DFT results

Ta3V2S8 (C2/m) | DFT-HSE06 | theoretical bandgap energy 0.00 eV
ordered Ga0.125Al0.875Sb0.5As0.5 (Pmm2) | DFT-r2SCAN | cell volume per atom 26.0 Å^3/atom
intermetallic IrCu7 (Fm-3m) | BEEF-vdW | density of states N(E) averaged over approximately EF ± 0.4 eV 0.487 states/eV per atom
titanium telluride (Ti5Te4) (I4/m), manganese atom occupying a titanium lattice site (Mn_Ti) (12-fold site), with 20% manganese | DFT-HSE06 | net μ_spin per cell 1.27 μ_B | largest atomic spin magnetic moment 3.695 μ_B
intermetallic Ca2LaIn9 (P4/mmm), zinc atom occupying an indium lattice site (Zn_In) (site 4 of 4), substitution level 1/18 | DFT-PBEsol | density of states N(E) averaged over approximately EF ± 0.4 eV 0.486 states/eV per atom
intermetallic Hf2WGa2 (P4/mbm), (100) face, slab thickness = 3.4 Å | DFT-r2SCAN | surface formation energy 2.46 J/m^2
Sn2PtS6 (R-3), sheet, 1 layer | TASK | IP 7.08 eV
scandium indium telluride (ScInTe2) (R3m), neutral indium vacancy (V_In), 28 atoms per supercell, pure elements as reference | DFT-PBEsol | formation enthalpy 0.14 eV
strontium calcium silicide (SrCaSi) (F-43m), (110) face, slab thickness = 10.4 Å | GW (G0W0 from r2SCAN) | theoretical direct gap Eg,dir 1.314 eV
intermetallic TaMo2 (Fd-3m) | DFT-r2SCAN | density of states N(E) averaged over approximately EF ± 0.4 eV 0.899 states/eV per atom
ordered Hf0.6Zr0.4S0.2Se1.8 (P3m1) | HSE06+D3(BJ) | theoretical largest spacing between adjacent energy levels near the Fermi level 1.032 eV | theoretical energy gap between occupied and unoccupied states 1.032 eV
magnesium iridium silicide (Mg2Ir2Si) (P4/mbm), (100) face, slab thickness = 9.1 Å | r2SCAN+SOC | surface formation energy 1.90 J/m^2
rubidium sodium selenide (RbNaSe) (P4/nmm), neutral sodium antisite on the rubidium site (Na_Rb), 24 atoms per supercell, pure elements as reference | DFT-PBEsol | formation enthalpy 0.56 eV
CsPb2Cl5 (Immm), (100) surface, 4.3 Å film | DFT-PBEsol | surface formation energy 0.13 J/m^2
Ac2SiBr2 (P-3m1) | rev-vdW-DF2 | electron effective mass m* 0.29 mₑ
Pd2AuAl (P4/mmm), Cu substituting for Pd, 1 in 16 | DFT-PBEsol | density of states N(E) averaged over approximately EF ± 0.4 eV 0.325 states/eV per atom
cesium silver gold bromide (Cs8AgAuBr6) (Immm) | DFT-PBEsol | enthalpy of formation -1.41 eV atom⁻¹
gallium aluminum arsenide (Ga5Al2As7) (Imm2), neutral gallium vacancy (V_Ga) (site 1 of 3), supercell size: 28 atoms | DFT-r2SCAN (remark: doubtful) | net μ_spin per cell 0.981 μ_B
LaAuAl6 (P4/mmm) | PET-OMAD-S (machine-learned potential) | bulk modulus B0 77 GPa
Sc2CF2, neutral carbon vacancy (V_C) in a sheet, 35 atoms per supercell, pure elements as reference | DFT-HSE06 (remark: doubtful: it includes the strain energy of another functional's geometry) | formation enthalpy 2.76 eV
ZrCoGa2 (Cmcm) | DFT-r2SCAN | density of states N(E) averaged over approximately EF ± 0.2 eV 0.467 states/eV per atom
intermetallic TaCo2In (Fm-3m), (110) face, slab thickness = 4.3 Å | DFT-PBEsol | work function 4.43 eV
scandium silver indium oxide (ScAg2InO4) (P-3m1), (10-10) face, slab thickness = 8.4 Å | DFT-PBEsol | surface formation energy 0.76 J/m^2
GaIn2Ag3Au3Y3 (Imm2) | rev-vdW-DF2 | density of states N(E) averaged over approximately EF ± 0.4 eV 0.370 states/eV per atom